{"formula": "solid Pb(C11H21Si2)2 (C11H21Si2 has SMILES C[Si](C)(C)c1cc[c-]([Si](C)(C)C)c1)", "case": "molecular solid, P21/c, 4 f.u. per primitive cell", "xc": "rev-vdW-DF2", "mean r(Pb–C) [Å]": 2.781, "minimum intermolecular C–H distance [Å]": 2.60, "shortest intermolecular d(H···H) [Å]": 2.26, "shortest intermolecular d(C···C) [Å]": 3.41}